HSE12s run on GaAg₂PtSc₄ (space group #166) finished: density of electronic states g(E) within roughly 0.2 eV on either side of the Fermi level = 0.535 states/eV per atom
optB86b-vdW run on SnRh₂Cr (space group #225) finished: density of electronic states g(E) within roughly 0.2 eV on either side of the Fermi level = 0.735 states/eV per atom, mean magnitude of the group velocity on the Fermi surface = 2.354 10⁵ m/s, spin polarisation near the Fermi level = 61.08 %, largest local magnetic moment (spin contribution) = 3.009 Bohr magnetons
HSE06 run on LaRhAl4Si2 (space group P4/mmm) finished: density of electronic states g(E) within roughly 0.2 eV on either side of the Fermi level = 0.234 states/eV per atom, Voigt–Reuss–Hill shear modulus = 52.73 GPa, Hill-averaged Young's modulus = 136.1 GPa, elastic stiffness constant C11 = 171.8 GPa, elastic stiffness constant C12 = 77.23 GPa, elastic stiffness constant C13 = 72.27 GPa
HSE06 run on NiAg₈ (space group #139), -1.5% biaxial strain in the (001) plane finished: density of electronic states g(E) within roughly 0.2 eV on either side of the Fermi level = 0.254 states/eV per atom, energy difference ΔE with respect to the unstrained lattice = 1.645 meV/atom, direction-averaged in-plane stress σip (positive for tension) = -0.575 GPa
r²SCAN+SOC run on BaCaTaNbO6 (space group F-43m), +1% uniaxial strain along [001] finished: density of electronic states g(E) within roughly 0.2 eV on either side of the Fermi level = 0.266 states/eV per atom, energy difference ΔE with respect to the unstrained lattice = 1.279 meV/atom, uniaxial stress (tension positive) = 3.056 GPa
r²SCAN run on SnZn₃Se₂Te₂ (space group #123) finished: density of electronic states g(E) within roughly 0.2 eV on either side of the Fermi level = 0.222 states/eV per atom
GGA-PBEsol run on FeB₂ (space group #191) finished: density of electronic states g(E) within roughly 0.2 eV on either side of the Fermi level = 0.691 states/eV per atom, mean magnitude of the group velocity on the Fermi surface = 3.192 10⁵ m/s, spin polarisation near the Fermi level = -50.80 %, Voigt–Reuss–Hill shear modulus = 142.1 GPa, Hill-averaged Young's modulus = 369.6 GPa, elastic stiffness constant C11 = 582.2 GPa
HSE06 run on CuPdSn6 (space group R-3) finished: density of electronic states g(E) within roughly 0.2 eV on either side of the Fermi level = 0.277 states/eV per atom
WC run on InHfSc (space group #129) finished: density of electronic states g(E) within roughly 0.2 eV on either side of the Fermi level = 0.886 states/eV per atom
r²SCAN run on Ga₂Y₆CN (space group #123) finished: density of electronic states g(E) within roughly 0.2 eV on either side of the Fermi level = 0.305 states/eV per atom
rev-vdW-DF2 run on AgCuSe6 (space group C2/m), +2% biaxial strain in the (100) plane, other dimensions held finished: density of electronic states g(E) within roughly 0.2 eV on either side of the Fermi level = 0.354 states/eV per atom, energy difference ΔE with respect to the unstrained lattice = 3.563 meV/atom, direction-averaged in-plane stress σip (positive for tension) = 1.172 GPa
HSE06 run on FeLuSi (space group #63) (remark: doubtful: it relaxed to a cell whose proportions differ from the given one's by over 8%) finished: density of electronic states g(E) within roughly 0.2 eV on either side of the Fermi level = 0.452 states/eV per atom, spin polarisation near the Fermi level = -21.54 %, largest local magnetic moment (spin contribution) = 2.922 Bohr magnetons, energy per atom referenced to the Pnma structure = -324.2 meV/atom